formula & symmetry & theory & result & observed \\
\hline
Bi12O16(AsO4) & I23 & r2SCAN & density 8.90 g/cm³; energy above competing phases 20 meV/atom; cohesive energy 3.94 eV/atom; states at Fermi level 0.17 per eV per atom & - \\
orthorhombic silicon(IV) selenide & No. 72 & r2SCAN+rVV10 & density 3.68 g/cm³; energy above competing phases 15 meV/atom; cohesive energy 3.90 eV/atom & density = 3.65 g/cm³; SiSe2 (phase not stated): cohesive energy = 3.61 eV per atom (heats of formation) \\
wurtzite-derived Zn₂PN₃ & - & r2SCAN & density 5.40 g/cm³; energy above competing phases -202 meV/atom; cohesive energy 4.00 eV/atom & - \\
SrLa₄Te₅ & No. 139 & r2SCAN+rVV10 & density 6.22 g/cm³; energy above competing phases 15 meV/atom; cohesive energy 5.00 eV/atom; states at Fermi level 0.61 per eV per atom & - \\
CaAu₂O₄ & No. 88 & r2SCAN & density 9.09 g/cm³; energy above competing phases -215 meV/atom; cohesive energy 4.14 eV/atom & - \\
Sc₇In₃ & No. 71 & r2SCAN & density 4.72 g/cm³; energy above competing phases 15 meV/atom; cohesive energy 3.96 eV/atom; states at Fermi level 0.57 per eV per atom & - \\
half-Heusler YPdSb & No. 216 & r2SCAN+rVV10 & density 7.50 g/cm³; energy above competing phases -130 meV/atom; cohesive energy 5.10 eV/atom & - \\
Cs₁₀Mo₆N₁₅ & No. 167 & HSE06 & density 4.91 g/cm³; energy above competing phases -47 meV/atom & - \\
Ta₂Si (ditantalum silicide) & No. 62 & r2SCAN+rVV10 & density 13.39 g/cm³; energy above competing phases 30 meV/atom; cohesive energy 7.76 eV/atom; states at Fermi level 0.31 per eV per atom & Ta2Si (C16, I4/mcm): density = 13.5 g/cm³ (calculated from lattice constants) \\
KSmB12 & Fm-3m & r2SCAN & density 3.69 g/cm³; energy above competing phases -61 meV/atom; states at Fermi level 0.05 per eV per atom & - \\
Mg₃HgSe₄ & No. 121 & r2SCAN+rVV10 & density 4.58 g/cm³; energy above competing phases 31 meV/atom; cohesive energy 3.26 eV/atom & - \\
ScV₂Al₄ & No. 139 & r2SCAN & density 3.73 g/cm³; cohesive energy 4.41 eV/atom; states at Fermi level 0.36 per eV per atom & - \\
Sr5YO6 & C2/m & r2SCAN & density 5.25 g/cm³; energy above competing phases 59 meV/atom; cohesive energy 5.49 eV/atom; states at Fermi level 0.16 per eV per atom & - \\
Ba₄Ga₃Si & No. 25 & optB86b-vdW & density 4.89 g/cm³; energy above competing phases 40 meV/atom; states at Fermi level 1.20 per eV per atom & - \\
Hf₇ZrO₁₆ & No. 2 & r2SCAN & density 9.55 g/cm³; energy above competing phases 0 meV/atom; cohesive energy 7.78 eV/atom & - \\
Pt₇CdSi₂ & No. 139 & r2SCAN & density 16.21 g/cm³; energy above competing phases -21 meV/atom; cohesive energy 5.61 eV/atom; states at Fermi level 0.37 per eV per atom & - \\
Mg₂Pt₃O₈ & No. 166 & r2SCAN & density 8.29 g/cm³; energy above competing phases 27 meV/atom; cohesive energy 4.67 eV/atom & - \\
ZnSnBiAs & No. 160 & r2SCAN+rVV10 & density 6.56 g/cm³; energy above competing phases 154 meV/atom; cohesive energy 2.66 eV/atom; states at Fermi level 0.26 per eV per atom & - \\
Sr₃AlO₄F & No. 140 & r2SCAN & density 4.86 g/cm³; energy above competing phases -20 meV/atom; cohesive energy 5.71 eV/atom & - \\
Li₄Mn₃Ti₂O₁₀ & No. 2 & r2SCAN+U & density 3.90 g/cm³; energy above competing phases 49 meV/atom & - \\
HfCu₄Ag & No. 216 & r2SCAN & density 10.96 g/cm³; energy above competing phases -21 meV/atom; cohesive energy 4.30 eV/atom; states at Fermi level 0.58 per eV per atom & - \\
CuAlGeS₄ & No. 82 & r2SCAN & density 3.39 g/cm³; energy above competing phases 0 meV/atom; cohesive energy 4.04 eV/atom & CuAlGeS4 (tetragonal): density = 3.35 g/cm³ (directly measured) \\
MoTe2O7 & P21/c & r2SCAN+rVV10 & density 5.36 g/cm³; energy above competing phases -5 meV/atom; cohesive energy 4.61 eV/atom & - \\
Ru5Si3 & Pbam & PBEsol & density 9.60 g/cm³; energy above competing phases 48 meV/atom; states at Fermi level 0.78 per eV per atom & - \\
CuMg₄O₂(AsO₄)₂ & No. 2 & r2SCAN+U & density 3.76 g/cm³; energy above competing phases 71 meV/atom & - \\
FeZn & No. 123 & r2SCAN & density 8.04 g/cm³; energy above competing phases 10 meV/atom; cohesive energy 3.08 eV/atom; states at Fermi level 0.40 per eV per atom & - \\
BiCdO2Br & I4mm & r2SCAN+D4 & density 7.62 g/cm³; energy above competing phases 50 meV/atom & - \\
CdSnSbP & Cc & r2SCAN & density 5.34 g/cm³; energy above competing phases 22 meV/atom; cohesive energy 2.68 eV/atom & - \\
K₃NdSb₂O₆ & No. 147 & r2SCAN & density 4.25 g/cm³; energy above competing phases -45 meV/atom & - \\
ScCrOTe₂ & No. 2 & r2SCAN & density 5.60 g/cm³; energy above competing phases 139 meV/atom; cohesive energy 4.60 eV/atom & - \\
MgSnO₃ (magnesium metastannate) & No. 161 & r2SCAN & density 5.70 g/cm³; energy above competing phases 6 meV/atom; cohesive energy 5.01 eV/atom & - \\
ZnHfN₂ & No. 33 & r2SCAN & density 8.44 g/cm³; energy above competing phases 56 meV/atom; cohesive energy 5.47 eV/atom & - \\